First-principles data

[DFT-PBEsol] Ti2HfCN2 (space group Imm2), (010) facet, d_slab = 6.5 Å: work function = 3.08 eV
[DFT-PBEsol] body-centered cubic Au, (110) facet, d_slab = 6.9 Å: work function = 5.30 eV; vs experiment: Au (fcc, Fm-3m): work function 5.2 eV (single crystal, (110) face)
[DFT-PBEsol] CrB-type MoB, (001) facet, d_slab = 7.7 Å: work function = 4.36 eV
[PBE+D3(BJ)] alpha-AgF2 (space group Pbca), two-dimensional structure, 2 monolayers: work function = 6.87 eV
[DFT (r2SCAN)] V2WC3 (space group P-62c), (10-10) facet, d_slab = 4.3 Å: work function = 4.27 eV
[rev-vdW-DF2] PtGe2, (100) film, about 12 Å thick: work function = 4.90 eV
[DFT-PBE] RhPtO4 (space group Cmmm), (010) surface, 12.8 Å film: work function = 6.55 eV
[DFT (LDA)] Pd2GeSi (space group P21/m), (001) surface, 6.3 Å film: work function = 4.61 eV
[DFT-PBE] ordered Hf0.5Zr0.5C (space group P4/mmm), (110) facet, d_slab = 9.3 Å: work function = 4.14 eV
[DFT-PBE] Au2In3Sn (space group R3m), (11-20) surface, 7.0 Å film: work function = 4.12 eV
[DFT-PBE] PtCuSn2 (space group Pnnm), (010) facet, d_slab = 10.5 Å: work function = 4.32 eV
[DFT-PBE] Li2RhGa (space group F-43m), (110) facet, d_slab = 8.4 Å: work function = 3.64 eV
[DFT-PBE] InBi (space group P4/nmm), (100) facet, d_slab = 7.3 Å: work function = 3.93 eV
[rSCAN] Al, (001) surface slab, ~10 Å thick, outermost Al replaced by Ni: work function = 4.54 eV
[DFT-PBE] InTe, I substituting for Te in a sheet, 25% I (remark: doubtful): work function = 4.13 eV
[DFT-PBE] TiNiSi2 (space group Pmn21), (100) surface, 5.7 Å film: work function = 4.42 eV
[DFT-PBE] NiCu2 (space group Immm), (100) facet, d_slab = 3.7 Å: work function = 4.53 eV
[hybrid DFT (HSE06)] SiSSe, Bi substitutional on Se (Bi_Se) in a sheet, sublattice concentration 1/12 (remark: doubtful): work function = 5.25 eV
[DFT (r2SCAN)] β-SrSi2 (space group I4_1/amd), (110) facet, d_slab = 14.0 Å: work function = 3.32 eV
[rev-vdW-DF2] In6Al (space group C2/m), (100) surface, 17.5 Å film: work function = 4.08 eV
[DFT-PBE] TiMoN2 (space group P-3m1), (10-10) facet, d_slab = 4.9 Å: work function = 3.93 eV
[DFT-PBEsol] MnFeAl2Sn2 (space group P-4m2), (001) facet, d_slab = 12.0 Å: work function = 4.56 eV
[DFT-PBE] TiNbN2 (space group I41/amd), (001) surface, 6.4 Å film: work function = 2.60 eV
[WC] Zr3SnS8 (space group P-3m1), two-dimensional structure, 1 ML (remark: doubtful): work function = 6.50 eV
[DFT-PBE] PbGe (space group F-43m), (110) surface, 6.8 Å film: work function = 4.55 eV
[hybrid DFT (HSE06)] RuSeTe (space group Pmn21), (100) surface, 3.9 Å film (remark: doubtful: the k-mesh, or the interpolation on it, may be too coarse): work function = 4.86 eV
[DFT-PBEsol] MnPdGe (space group P-62m), (10-10) facet, d_slab = 10.1 Å: work function = 4.55 eV
[PW91] CoCuAl2 (space group Pmn2_1), (100) facet, d_slab = 8.3 Å: work function = 4.60 eV
[DFT-PBEsol] half-Heusler ScAuSn (space group F-43m), (110) surface, 6.8 Å film: work function = 4.35 eV
[DFT-PBEsol] ordered W0.6Mo0.4 (space group C2/m), (001) facet, d_slab = 14.9 Å: work function = 3.93 eV
[DFT-PBE] NbWS4 (space group Cm), two-dimensional structure, 1 ML: work function = 5.92 eV
[DFT (r2SCAN)] TiSi, (010) film, about 9 Å thick: work function = 3.96 eV